Calculated properties

We ran rVV10 on rhombohedral ZnYPS (R-3m, No. 166) and found that its CBM effective mass is 0.16 m_0.
We ran r²SCAN+D3(BJ) on La2YF3Br6 (C2/m) and found that its CBM effective mass is 1.08 m_0.
When BiSbF6 (Amm2) is calculated with DFT-LDA, the CBM effective mass is 1.12 m_0.
When hexagonal InYCO (P6$_3$mc, No. 186) is calculated with hybrid DFT (HSE06), the CBM effective mass is 0.30 m_0.
When monoclinic Ga$_4$La$_4$O$_4$Se$_3$S$_5$ (Pm, No. 6) is calculated with hybrid DFT (HSE06), the CBM effective mass is 0.56 m_0.
We ran DFT (r2SCAN) on trigonal BaH$_2$CdO$_2$Cl$_2$ (P3m1, No. 156) and found that its CBM effective mass is 0.47 m_0.
When rhombohedral BiLaMg$_2$O$_6$ (R-3, No. 148) is calculated with DFT (PBEsol), the CBM effective mass is 0.54 m_0.
We ran PBEsol+D3(BJ) on monoclinic Lu$_4$Te$_3$S$_3$ (Pm, No. 6) and found that its CBM effective mass is 0.46 m_0.
When monoclinic Ca$_3$NF$_3$ (P2$_1$/m, No. 11) is calculated with PBEsol+D3, the CBM effective mass is 0.53 m_0.
We ran rev-vdW-DF2 on triclinic Lu$_3$LaS$_8$ (P1, No. 1) and found that its CBM effective mass is 0.43 m_0.
When tetragonal HgCdBe$_2$Te$_4$ (I-4, No. 82) is calculated with GLLB-SC (remark: doubtful), the CBM effective mass is 0.19 m_0.
When rhombohedral Al$_5$AsSb$_4$ (R3m, No. 160) is calculated with DFT (r2SCAN), the CBM effective mass is 0.15 m_0.
We ran r²SCAN+D3(BJ)-ATM on monoclinic ZrTiS$_3$Se (Cm, No. 8) (remark: doubtful) and found that its CBM effective mass is 0.66 m_0.
We ran DFT (r2SCAN) on Mg2HgZnSe4 (I-42m) and found that its CBM effective mass is 0.15 m_0.
We ran DFT (PBEsol) on tetragonal Sn$_4$GeTe$_5$ (I4, No. 79) (remark: doubtful: the gap is so narrow that the bands may be inverted) and found that its CBM effective mass is 0.12 m_0.
When monoclinic MoW$_2$S$_3$Se$_3$ (Cm, No. 8) is calculated with GFN1-xTB (tight binding) (remark: doubtful: it relaxed to a cell whose proportions differ from the given one's by over 8%), the CBM effective mass is 0.77 m_0.
When rhombohedral Al$_2$In$_2$P$_3$Sb (R3m, No. 160) is calculated with DFT (PBEsol), the CBM effective mass is 0.09 m_0.
When monoclinic GaAl$_2$B$_2$P$_5$ (Cm, No. 8) is calculated with MS1, the CBM effective mass is 0.35 m_0.
We ran MGGAC on K4OBrI (I4mm) and found that its CBM effective mass is 0.42 m_0.
We ran rVV10 on rhombohedral Na2ScO6I (R-3) and found that its CBM effective mass is 0.79 m_0.
We ran SG4 on rhombohedral BiTlAuAgCl$_6$ (R3, No. 146) and found that its CBM effective mass is 0.80 m_0.
When orthorhombic Ag$_2$CaGeS$_4$ (I222, No. 23) is calculated with DFT (r2SCAN), the CBM effective mass is 0.27 m_0.
We ran DFT (r2SCAN) on trigonal Zn$_2$MgP$_2$ (P-3m1, No. 164) and found that its CBM effective mass is 0.23 m_0.
We ran AM05 on orthorhombic Sn$_2$Sr$_3$O$_7$ (Cmmm, No. 65) and found that its CBM effective mass is 0.28 m_0.